First-principles data

Task: estimate the r²SCAN result for an O atom (bonded to 1 In, 1 Ga and 1 Zn; 2.57 Å from the defect) at an O vacancy holding one H (charge -1; as H on metal; the missing O was bonded to 2 In and 1 Ga; nearest metals In at 1.9 Å, Ga at 1.9 Å, In at 2.4 Å, Zn at 2.6 Å and Zn at 3.3 Å) in In-Ga-Zn oxide (amorphous, 2:1:3 metal atomic ratio) (remark: such values missed their lab check; a learned potential made the glass; it may ionize in a larger cell; metals trap two of the electrons, and in HSE06 such forms are almost never as stable as charge +1).
Answer: C_Q(¹⁷O) 4.32 MHz and EFG tensor asymmetry 0.68

Task: estimate the HSE06 on r2SCAN geometries result for an O atom (bonded to 3 In and 1 Zn; 3.12 Å from the defect) at an O vacancy holding two H (charge +2; as one H on metal and a hydroxyl; the missing O was bonded to 1 Ga and 2 Zn; nearest metals Ga at 1.9 Å, Zn at 2.0 Å, Zn at 2.5 Å, Ga at 3.3 Å and Zn at 3.4 Å) in In-Ga-Zn oxide (amorphous, 1:1:2 metal atomic ratio) (remark: such values missed their lab check; a learned potential made the glass).
Answer: C_Q(¹⁷O) 3.16 MHz

Task: estimate the LAK on r2SCAN geometries result for an O atom (bonded to 3 Ga at 1.83 to 2.02 Å) in Ga2O3 in the amorphous phase (quenched, defect-free, sample ID 5) (remark: such values missed their lab check; a learned potential made the glass).
Answer: C_Q(¹⁷O) 5.00 MHz

Task: estimate the LAK on r2SCAN geometries result for an O atom (bonded to 2 Ga and 1 Zn; 3.44 Å from the defect) at interstitial H (charge +1; as a hydroxyl; nearest metals Ga at 2.3 Å, Ga at 2.6 Å, Ga at 2.7 Å, Ga at 3.1 Å and Ga at 3.3 Å) in amorphous Ga-Zn oxide (Ga:Zn = 2:1) (remark: such values missed their lab check; a learned potential made the glass; includes a lasting rearrangement of the glass).
Answer: C_Q(¹⁷O) 6.24 MHz

Task: estimate the LAK on r2SCAN geometries result for an O atom (neighbours In at 2.07 Å (which has 6 O), In at 2.14 Å (6 O), In at 2.15 Å (5 O), In at 2.61 Å (7 O); 2.58 Å from the defect) at interstitial H (charge -1; as H on metal; nearest metals In at 1.9 Å, In at 1.9 Å, In at 2.4 Å, In at 3.1 Å and In at 3.2 Å) in amorphous oxide of In and Ga in the atomic ratio 3:1 (remark: such values missed their lab check; a learned potential made the glass; usually not the lowest form at this charge).
Answer: C_Q(¹⁷O) 1.71 MHz and EFG tensor asymmetry 0.34

Q: What does r2SCAN with semicore states give for an O atom (bonded to 4 In at 2.09 to 2.42 Å) in In-Ga-Zn oxide (amorphous, 3:2:1 metal atomic ratio) (quenched, defect-free, sample ID 4) (remark: such values missed their lab check; a learned potential made the glass)?
A: The C_Q(¹⁷O) is 3.14 MHz.

Task: estimate the LAK on r2SCAN geometries result for an O atom (bonded to 2 Ga and 1 Zn; 3.32 Å from the defect) at an O vacancy (charge +2; the missing O was bonded to 2 Ga and 1 Zn; nearest metals Zn at 2.5 Å, Ga at 2.9 Å, Ga at 2.9 Å, Zn at 2.9 Å and Ga at 3.1 Å) in amorphous Ga-Zn oxide (Ga:Zn = 1:1) (remark: such values missed their lab check; a learned potential made the glass; includes a lasting rearrangement of the glass).
Answer: C_Q(¹⁷O) 4.10 MHz

Q: What does LAK on r2SCAN geometries give for an O atom (bonded to 4 Zn; 1.92 Å from the defect) at interstitial H (charge +1; as a hydroxyl; nearest metals Zn at 2.3 Å, Zn at 2.3 Å, Zn at 2.5 Å, Zn at 2.6 Å and Zn at 2.6 Å) in amorphous oxide of Ga and Zn in the atomic ratio 1:5 (remark: such values missed their lab check; a learned potential made the glass)?
A: The C_Q(¹⁷O) is -2.25 MHz.

Q: What does r2SCAN with semicore states give for an O atom (bonded to 2 In and 1 Ga at 1.85 to 2.16 Å) in amorphous In-Ga oxide (In:Ga = 2:1) (defect-free, quenched sample 7) (remark: such values missed their lab check; a learned potential made the glass)?
A: The C_Q(¹⁷O) is 5.08 MHz.

Q: What does r2SCAN with semicore states give for an O atom (bonded to 3 In and 1 Ga at 2.12 to 2.20 Å) in amorphous oxide of In and Ga in the atomic ratio 1:2 (quenched, defect-free, sample ID 5) (remark: such values missed their lab check; a learned potential made the glass)?
A: The C_Q(¹⁷O) is 2.25 MHz.

Task: estimate the HSE06 on r2SCAN geometries result for an O atom (bonded to 1 In and 2 Ga; 3.75 Å from the defect) at interstitial H (charge -1; as a hydroxyl; nearest metals Ga at 2.5 Å, Zn at 2.5 Å, Ga at 2.5 Å, Ga at 2.5 Å and Ga at 2.7 Å) in In-Ga-Zn oxide (amorphous, 1:4:1 metal atomic ratio) (remark: such values missed their lab check; a learned potential made the glass; metals trap two of the electrons, and in HSE06 such forms are almost never as stable as charge +1; includes a lasting rearrangement of the glass).
Answer: C_Q(¹⁷O) 6.15 MHz

Task: estimate the LAK on r2SCAN geometries result for an O atom (bonded to 1 In and 3 Zn; 3.77 Å from the defect) at interstitial H (charge -1; as a hydroxyl; nearest metals Zn at 2.5 Å, In at 2.8 Å, Zn at 2.9 Å, Zn at 3.1 Å and In at 3.1 Å) in amorphous oxide of In and Zn in the atomic ratio 1:2 (remark: such values missed their lab check; a learned potential made the glass; it may ionize in a larger cell; metals trap two of the electrons, and in HSE06 such forms are almost never as stable as charge +1).
Answer: C_Q(¹⁷O) 1.17 MHz

Task: estimate the LAK on r2SCAN geometries result for an O atom (bonded to 3 Ga; 3.27 Å from the defect) at interstitial H (charge +1; as a hydroxyl; nearest metals Ga at 2.4 Å, Ga at 2.4 Å, In at 2.8 Å, In at 2.9 Å and Ga at 3.0 Å) in amorphous oxide of In and Ga in the atomic ratio 1:1 (remark: such values missed their lab check; a learned potential made the glass; includes a lasting rearrangement of the glass).
Answer: C_Q(¹⁷O) 3.66 MHz

Task: estimate the HSE06 on r2SCAN geometries result for an O atom (bonded to 3 In and 1 Zn; 2.77 Å from the defect) at interstitial H (charge -1; as H on metal; nearest metals Zn at 1.9 Å, In at 1.9 Å, In at 2.1 Å, In at 3.1 Å and In at 3.2 Å) in In-Ga-Zn oxide (amorphous, 3:1:1 metal atomic ratio) (remark: such values missed their lab check; a learned potential made the glass; usually not the lowest form at this charge; includes a lasting rearrangement of the glass).
Answer: C_Q(¹⁷O) 2.82 MHz

Task: estimate the r²SCAN result for an O atom (bonded to 2 In and 2 Zn; 2.77 Å from the defect) at interstitial H (charge +1; as a hydroxyl; nearest metals In at 2.5 Å, In at 2.6 Å, In at 2.7 Å, Ga at 2.7 Å and Zn at 3.0 Å) in In-Ga-Zn oxide (amorphous, 5:1:6 metal atomic ratio) (remark: such values missed their lab check; a learned potential made the glass; the sign means little, as η is near 1).
Answer: C_Q(¹⁷O) 2.15 MHz and EFG tensor asymmetry 0.92

Q: What does r2SCAN with semicore states give for an O atom (bonded to 1 In and 3 Zn at 1.91 to 2.32 Å) in amorphous oxide of In and Zn in the atomic ratio 1:3 (quenched, defect-free, sample ID 7) (remark: such values missed their lab check; a learned potential made the glass)?
A: The C_Q(¹⁷O) is -3.59 MHz.